{"formula": "La4Fe2Sn5", "sg": "P-1, no. 2", "xc": "r²SCAN", "nearest neighbours (Fe–Sn) [Å]": 2.60, "nearest neighbours (La–Fe) [Å]": 3.19, "nearest neighbours (La–Sn) [Å]": 3.24}
{"formula": "HfFe4Sn", "sg": "F-43m, no. 216", "xc": "r²SCAN", "volume [Å³ per atom]": 14.7}